crystal  case  functional  remark  energy of mixing from In6TeSe3S2 and Al6TeSe3S2 as such sheets [meV/atom]
Al5 In1 S2 Se3 Te1  freestanding sheet  r²SCAN+D4  doubtful: the cell and its end members may not have kept one structure  -0.526
Al1 In5 S2 Se3 Te1  freestanding sheet  PBE  doubtful: it includes the strain energy of another functional's geometry  -6.889